Calculated properties

r2SCAN meta-GGA gives an O atom (bonded to 1 In, 1 Ga and 1 Zn at 1.80 to 2.02 Å) in a-InGaZnO₄ (defect-free, melt-quenched sample 3) (remark: such values missed their lab check; a learned potential made the glass) a nuclear quadrupole coupling constant C_Q of ¹⁷O of 5.20 MHz and an asymmetry parameter of the nuclear quadrupole interaction of 0.22.